ωB97M-V//ωB97X-D3(BJ) gives loss of H⁺ from gas-phase ZnH(NH2)⁺ leaving neutral Zn(NH2) (remark: not checked against measurements) a fragmentation energy at 0 K of 8.02 eV.
HSE06 on r2SCAN geometries predicts that an O atom (bonded to 1 In, 1 Ga and 1 Zn; 3.27 Å from the defect) at an O vacancy (charge +2; the missing O was bonded to 2 Ga and 1 Zn; nearest metals Ga at 2.2 Å, Zn at 2.3 Å, Ga at 2.6 Å, Zn at 3.0 Å and Ga at 3.3 Å) in low-density a-InGaZnO4 (ρ = 5.24 g/cm³) (remark: such values missed their lab check; a learned potential made the glass; the structure isn't a minimum in HSE06; includes a lasting rearrangement of the glass) has a ¹⁷O C_Q of 4.93 MHz.
rev-vdW-DF2//r2SCAN+rVV10 gives Mo(CO)6 adsorbed on a full inhibitor layer of 1-octanethiol (bound by OctSH + OH* → C8H17S* + H2O; 4.5 per nm²), less one molecule per cell, on a-Al2O3 (7.2 OH/nm²) (1.11 nm² cell) (remark: not checked against measurements; one patch of a glass that a learned potential made; the slab has a lower form) an adsorption energy for molecular (undissociated) adsorption, negative if favorable of -0.39 eV.
PBEsol on HSE06 geometries gives interstitial B in c-boron nitride (charge +2, spin 1/2, about C3v symmetry, nucleus: N with 4 B at 1.54 to 1.58 Å, 3.54 Å from the atom with the most spin, mean of 3 alike) (remark: this charge is never the stable one) a ¹⁴N Fermi contact hyperfine constant of 6.74 MHz, a ¹⁴N anisotropic hyperfine constant b (A∥ = a + 2b) of 0.24 MHz, a CQ(¹⁴N) of 0.18 MHz and an atomic spin population (Voronoi partitioning) of 0.005 electrons.
r2SCAN+rVV10//rev-vdW-DF2 gives SiH3SiH2 adsorbed on the (131) surface of C54-phase TiSi2 with mixed Si/Ti termination (lattice parameters a < b < c) (remark: the same calculation in rev-vdW-DF2 missed its lab check; an adsorbate has partly split) a formation energy relative to SiH4(g) and H2(g) of -2.08 eV.
RPBE on rescaled r2SCAN geometries predicts that a free-standing 4.91 nm thick (111) film of CoSi2 (Fm-3m) (48 atomic layers, both faces Si-terminated and cut 0.77 Å above the next Co layer, 300 K, current along [10-1]) (remark: not checked against measurements) has a G_ball/W of 46.3 G₀/nm, a ballistic conductance normalised to cross-sectional area of 0.722 ×10¹⁵ S/m², an area-normalized ballistic conductance relative to bulk of 0.922 and a conductivity relative to bulk at the same constant relaxation time of 0.762.
DD-PBE0 on HSE06 geometries predicts that an interstitial H atom complexed with O-site C in quartz (silicon(IV) oxide) (P3221, #154) (charge 0, spin 1/2, about C1 symmetry, nucleus: O with 2 Si at 1.61 Å, 3.3 Å from the atom with the most spin) has an isotropic ¹⁷O hyperfine constant A_iso of -4.47 MHz, a uniaxial hyperfine constant b of the oxygen-17 nucleus (A∥ = a + 2b) of -1.05 MHz, a CQ(¹⁷O) of -5.55 MHz and an atomic spin population (Voronoi partitioning) of 0.009 electrons.
scalar-relativistic ωB97M-V gives an isolated pair of neutral O and La atoms (lowest electronic state found, relative to the separate atoms) (remark: not checked against measurements; the basis may hold a barely bound electron too tightly) an E_int at R = 0.35 Å of 2290.3 eV.
DFT (r2SCAN) gives a Ga atom (bonded to 5 O; 3.49 Å from the defect) at interstitial H (charge -1; as H on metal; nearest metals Ga at 1.6 Å, Zn at 1.9 Å, Ga at 2.5 Å, Zn at 3.2 Å and Zn at 3.5 Å) in amorphous indium gallium zinc oxide with an atomic ratio of In:Ga:Zn = 1:3:6 (remark: such values missed their lab check; a learned potential made the glass; usually not the lowest form at this charge; the sign means little, as η is near 1) a gallium-71 quadrupolar coupling C_Q of -12.6 MHz and an asymmetry parameter of the nuclear quadrupole interaction of 0.94.
rev-vdW-DF2 gives stepped Rh(211) with one Rh atom at a depth of 0.7 Å replaced by Cu (remark: this method missed its lab check on pure metals) an E_f(Cu_Rh) with respect to solid Cu and Rh of -0.08 eV and a ΔE_seg (this site minus the equivalent site at 4.5 Å depth) of -0.50 eV.
r2SCAN with semicore states predicts that an O atom (bonded to 4 In at 2.15 to 2.28 Å) in non-crystalline In2O3 (defect-free, quenched sample 4) (remark: such values missed their lab check; a learned potential made the glass) has a ¹⁷O C_Q of 1.98 MHz.
ωB97X-D3(BJ) predicts that gaseous BCl2(Me-amd)⁺ (doublet, cation of: dichloro(N,N'-dimethylacetamidinato)borane) has a Hirshfeld partial charge on boron of 0.14 e, a partial charge per Cl atom (Hirshfeld) of -0.07 e, a Hirshfeld charge on the N,N'-dimethylacetamidinato ligand of 1.00 e, a B Hirshfeld spin population of 0.02, a Hirshfeld ρs per Cl atom of 0.02 and a Hirshfeld spin population on the N,N'-dimethylacetamidinato ligand of 0.95.
RPBE at r2SCAN's lattice predicts that an interstitial N atom complexed with Hf-site Ti in monoclinic hafnium(IV) oxide (P21/c, #14) (charge +1, C1 symmetry, local vibrational mode: the only one) (remark: its lab check passed, but had no case like this) has a mode frequency (harmonic) of 883 cm⁻¹.
HSE06 on r2SCAN geometries gives an O atom (bonded to 4 In at 2.05 to 2.30 Å) in amorphous In-Ga-Zn oxide (In:Ga:Zn = 10:1:1) (defect-free, quenched sample 4) (remark: such values missed their lab check; a learned potential made the glass) a ¹⁷O C_Q of 1.93 MHz.
DFT-PBEsol predicts that monoclinic CoGe (C2/m) (r2SCAN structure, axes b < c < a) has a ρλ product (constant mean free path, from the direction-averaged conductivity) of 11.9 ×10⁻¹⁶ Ω m².
scalar-relativistic MP2 gives an isolated pair of neutral B and Bi atoms (lowest electronic state found, relative to the separate atoms) (remark: not checked against measurements) an E_int at R = 0.3 Å of 2730.4 eV, an E_int at R = 0.35 Å of 1861.1 eV, an E_int at R = 0.4 Å of 1312.2 eV, an E_int at R = 0.45 Å of 954.8 eV, an E_int at R = 0.5 Å of 710.5 eV and an E_int at R = 0.6 Å of 407.5 eV.
HSE06+D3(BJ) gives interstitial hydrogen close to the interface of a-HfO2 on 1L WSe2 (0.4 Å into the monolayer WSe2 from interface 1, bonded to 1 O at charge +1, bonded to 1 Hf at charge -1) (remark: one site in one model) a net spin magnetic moment in charge state 0 of 1 μ_B, a H–Se bond length, the shortest bond of the H atom, in charge state 0 of 1.558 Å, an intrinsic atomic orbital charge, H atom, q = 0 of -0.02 e and a largest atomic Hirshfeld spin population, on W, charge state 0 of 0.57 μ_B.
r2SCAN+rVV10 gives SiCl4 on an isolated monolayer of MoS2 (coverage 0.72 per nm², intact) a nearest nonbonded approach of adsorbate Cl to surface S of 3.64 Å and a largest Δd(Si-Cl) on adsorption of 0.002 Å.
transition-state theory on r2SCAN+rVV10 (no better than guessing on published processes) gives the initial uptake of SiH2I2 after the inhibitor (dimethylamino)trimethylsilane (100 Pa; a full layer wherever it stays) on Si(100)-(2×1), with one H on each dimer atom versus methylated amorphous SiO2 (a model of SiOCH), with 2.8 Si-CH3 and 1.4 OH per nm² (precursor at 10 Pa) (remark: this method missed its lab check on sticking probabilities; first steps on ideal surfaces, not a film's selectivity; one patch of a glass that a learned potential made; the limits are for a further step that takes 1 s or no time; the slab may have a lower form; this approach missed its lab check on selectivity; uptake on H-terminated Si is rough; uptake on SiOCH may be too low) a lower limit of the log10 uptake rate ratio (H-terminated Si/SiOCH) at 250 °C of -2.8, a lower limit of the log10 uptake rate ratio (H-terminated Si/SiOCH) at 400 °C of -2.0, a lower limit of the log10 uptake rate ratio (H-terminated Si/SiOCH) at 550 °C of -1.4, an upper limit of log10 selectivity (ratio of uptake rates) for H-terminated Si over SiOCH at 250 °C of -1.0, an upper limit of log10 selectivity (ratio of uptake rates) for H-terminated Si over SiOCH at 400 °C of -0.5 and an upper limit of log10 selectivity (ratio of uptake rates) for H-terminated Si over SiOCH at 550 °C of -0.2.
rev-vdW-DF2 predicts that the reaction Al(Me-amd)Cl* → AlCl* + Me-amd* on Al/Ni-terminated NiAl(110) (Me-amd: N,N'-dimethylacetamidinate) (remark: this method puts whole depositions too far uphill) has an energy of reaction with all species adsorbed separately of 0.54 eV.
transition-state theory on rev-vdW-DF2//r2SCAN+rVV10 predicts that the reaction Si2H6 → SiH2(SiH3)* + H* (opening one of the surface's Si-Si bonds) on Si(100)-(2×1), with one Cl on each dimer atom (1.18 nm² cell, gas at 10 Pa) (remark: this method missed its lab check on sticking probabilities; a higher saddle may lie on the way; a lower, reacted state exists; with estimated vibrations) has a log10(k/s⁻¹) from the adsorbed state at 250 °C of -8.3.
PBE0-D3(BJ)/SMD//B3LYP-D4 with 12 explicit outer waters predicts that C5H2F6O2(aq) ⇌ H⁺(aq) + C5HF6O2⁻(aq) (ligand, in any protonation state: hexafluoroacetylacetonate) (remark: the method's mean absolute error on like measurements is 1.6 log units) has a dissociation constant (pKa, 25 °C) of -3.0.
HSE06-D3//r2SCAN+rVV10 predicts that atomic F adsorbed on hydroxylated monoclinic ZrO2(-111), with 2.3 terminal OH, 2.3 bridging OH and 2.3 H2O per nm² (coverage 0.75 per nm²) (remark: not checked against measurements) has an adsorption energy (negative if bound) of -2.38 eV and an adsorption energy per half F2 molecule consumed, free F2 as reference of -1.60 eV.
rev-vdW-DF2 gives the reaction of adsorbed MoO2(NH)Cl with adsorbed H to produce adsorbed MoO2(NH) and HCl on the Mo/N-terminated (001) surface of β-Mo2N (remark: this method puts whole depositions too far uphill; the program warned about an electronic state) an energy of reaction with all species adsorbed separately of 2.12 eV.
DFT (LDA) gives wurtzite BeO with Mg on 16.7% of the cation sites (stress-free, one quasi-random Be40Mg8O48 cell) (remark: not checked against measurements) a kt2 (electromechanical coupling) of 4.7 %.
r2SCAN+rVV10 gives a t-Hf0.5Zr0.5O2 (100) slab in vacuum (P42/nmc, 5 cation layers) (indexed on a 3.6 × 3.6 × 5.2 Å cell, Hf and Zr in alternate planes, bare) (remark: this method missed its lab check) a relative change in interlayer spacing from the bulk value for cation layers 1 and 2 (layer 1 at the surface, mean of the two faces) of -24.6 % and a relative change in interlayer spacing from the bulk value for cation layers 2 and 3 (layer 1 at the surface, mean of the two faces) of 11.9 %.
r2SCAN+rVV10 gives α-PbO2-like TiO2 with 2 Ti → Al and 1 O vacancy per 12-formula-unit cell (lowest arrangement found, stress-free) (remark: this method missed its lab check; these methods wrongly put other TiO2 phases below rutile; the α-PbO2-type cell's phonons weren't tested) an energy with the rutile phase taken as zero of 2.6 meV per formula unit.
binary-encounter-Bethe (BEB) theory on Hartree-Fock orbitals with an ωB97M-V threshold predicts that gaseous Ni(NH2) (name: amidonickel) (remark: not checked against measurements; Hartree-Fock's electronic state may differ from DFT's) has a maximum of the total ionization cross section σ_ion(E) for electron collisions of 5.91 Å² and an E(σ_max) for electron-impact ionization of 76 eV.
optB88-vdW//rev-vdW-DF2 predicts that the reaction MoF* + H* → Mo* + HF* on Si-terminated hexagonal MoSi2(10-11) (remark: this method puts whole depositions too far uphill) has an energy of reaction with all species adsorbed separately of 2.05 eV.
DFT (r2SCAN) predicts that a Zn atom (bonded to 4 O at 1.92 to 2.06 Å) (the lower in coupling of 2 such) in amorphous indium gallium zinc oxide with an atomic ratio of In:Ga:Zn = 1:3:2 (defect-free, quenched sample 3) (remark: such values missed their lab check; a learned potential made the glass) has a ⁶⁷Zn NMR quadrupolar coupling parameter C_Q of 11.4 MHz and an asymmetry parameter of the nuclear quadrupole interaction of 0.54.
DFT-PBEsol predicts that the Σ51 (1 1 10)[1-10] symmetric tilt grain boundary in bcc Ta (remark: the same calculation in r2SCAN missed its lab check) has a grain boundary formation energy of 1.131 J/m².
RPBE//rev-vdW-DF2 predicts that the reaction AlH2(N(CH3)3)* → AlH2* + N(CH3)3* on Al-terminated γ-TiAl(110) (remark: this method puts whole depositions too far uphill) has an energy of reaction with all species adsorbed separately of 0.09 eV.